Simulation summary

strontium indate [No. 62], oxygen monovacancy, 4c site (0.48, 0.25, 0.28) / r2SCAN with HSE06 band edges (remark: further charges may be stable) / N_unpaired (q = +2) 0.00 / N_unpaired (q = +1) 1 / N_unpaired (q = 0) 0.00
neodymium oxyhydride (201) surface [No. 129], H3O3-terminated, with HO beneath / r²SCAN / surface formation energy 0.7 J m-2
AgNiSbS3 [No. 19], hydrogen interstitial / HSE / (-1/+1) thermodynamic transition level above the valence band edge 1.25 eV / (-1/+1) thermodynamic transition level below the conduction band edge 0.47 eV
zirconium silicate, titanium hopping between interstitial positions, zircon-type, +4 charge state / HSE (remark: In r2SCAN a form with the displaced host atom further from the guest, or the host further rearranged, lies up to 0.6 eV below the lowest compact form; this method missed its lab check) / Em along [0 0 1] 0.66 eV
silicon, antimony–bismuth complex (Sb_Si–Bi_Si) / HSE / (+1/+2) thermodynamic transition level above the valence band edge 0.79 eV / (+1/+2) thermodynamic transition level below the conduction band edge 0.36 eV / (0/+1) thermodynamic transition level above the valence band edge 0.87 eV / donor ionization energy (0/+1) 0.28 eV
gadolinium vanadate (101) surface [No. 88], Gd-terminated, with O beneath / r²SCAN / surface formation energy 1.1 J m-2
Ba2CaTe3 [No. 164], tellurium monovacancy, Wyckoff position 2d (1/3, 2/3, 0.86) / HSE (remark: further charges may be stable) / (+1/+2) thermodynamic transition level above the valence band edge 1.22 eV / (+1/+2) thermodynamic transition level below the conduction band edge 0.96 eV / (0/+1) thermodynamic transition level above the valence band edge 2.09 eV / donor ionization energy (0/+1) 0.09 eV
calcium thiogallate [No. 70], fluorine on the sulfur site, 32h site at (0.0, 0.34, 0.5) / r2SCAN with HSE06 band edges / no-phonon line energy for hole trapping by the defect in charge state -1 2.23 eV / Franck–Condon relaxation energy on hole trapping by the -1 charge state 1.67 eV
CuGa(S1−xSex)2 (x = 0.25) [No. 122], random solid solution / r²SCAN / ΔH_mix 5.8 meV atom⁻¹ / interaction parameter of mixing Ω_mix 0.062 eV per shared site / theoretical density 4.74 g/cc / volume in excess of the Vegard's law prediction -0.1 %
mercury(II) hydroxide nitrate [No. 14], mercury self-interstitial, reservoirs: phases into which the host would decompose / r2SCAN+rVV10 with HSE06 band edges (remark: further charges may be stable) / ΔHf (EF = E_VBM + Eg/2) 1.86 eV
ZnSnP14 [Pnma], self-trapped electron / r²SCAN (remark: no self-trapped carrier was found) / polaron binding energy 0.00 eV
vanadium pentoxide [No. 62], sulfur on the oxygen site, 4c site (0.29, 0.25, 0.88) / r2SCAN+rVV10 with HSE06 band edges (remark: further charges may be stable) / emission linewidth at 300 K for electron capture by the +1 charge state 0.62 eV
Sr2Pd2Al (100) surface [No. 43], terminated by half a plane of Al, with Sr beneath / r²SCAN / Al surface-atom displacement along the outward normal, referenced to the slab center -0.35 Å
sphalerite (zinc sulfide), hydrogen–aluminum complex (H_i–Al_Zn) / r²SCAN / metastable (+1/+2) thermodynamic transition level above the valence band edge 1.56 eV / metastable (0/+1) thermodynamic transition level above the valence band edge 0.22 eV
Li2B6O9F2 [Cc], O on F's site, site 4a at 0.27 0.36 0.15, in the growth that favours it most / r2SCAN with HSE06 band edges (remark: further charges may be stable) / defect formation energy of the 0 charge state for EF at the valence band edge 2.18 eV / defect formation energy of the -1 charge state for EF at the valence band edge 4.64 eV
Rb2Sb2Se3S [P1], interstitial H / HSE / (-1/+1) thermodynamic transition level above the valence band edge 1.35 eV / (-1/+1) thermodynamic transition level below the conduction band edge 0.79 eV
Y10IrAl3 (10-10) surface [No. 194], terminated by half a plane of Y, with Y beneath / r²SCAN / average surface stress (fxx + fyy)/2 (positive in tension) 1.4 N/m
Y2VO4(PO4) [No. 119], (100) facet, O-terminated, with O and Y2VO4P beneath / r²SCAN / O surface-atom displacement along the outward normal, referenced to the slab center 0.00 Å
GdxBi1−xVO4 (x = 0.625) [No. 141], random solid solution / r²SCAN / mean nearest-neighbor Gd–O bond distance 2.41 Å / mean nearest-neighbor Bi–O bond distance 2.44 Å
U3Si2C2 (101) surface [No. 139], Si-terminated, with C beneath / r²SCAN / Si surface-atom displacement along the outward normal, referenced to the slab center -0.23 Å
K2Ge(IO3)6 [R-3], interstitial O / HSE / (+2/+3) thermodynamic transition level above the valence band edge 0.72 eV / (+2/+3) thermodynamic transition level below the conduction band edge 3.81 eV / (+1/+2) thermodynamic transition level above the valence band edge 1.02 eV / (+1/+2) thermodynamic transition level below the conduction band edge 3.51 eV / (0/+1) thermodynamic transition level above the valence band edge 1.59 eV / donor ionization energy (0/+1) 2.94 eV
ordered Sn0.5Ge0.5Te [No. 62], tellurium monovacancy / HSE (remark: further charges may be stable) / (0/+2) thermodynamic transition level above the valence band edge 0.20 eV / (0/+2) thermodynamic transition level below the conduction band edge 0.40 eV
Al2CS [No. 115], sulfur monovacancy / HSE (remark: further charges may be stable) / (+1/+2) thermodynamic transition level above the valence band edge 0.83 eV / (+1/+2) thermodynamic transition level below the conduction band edge 0.35 eV
thortveitite-type indium germanate / r²SCAN / formation enthalpy -1.8 eV atom⁻¹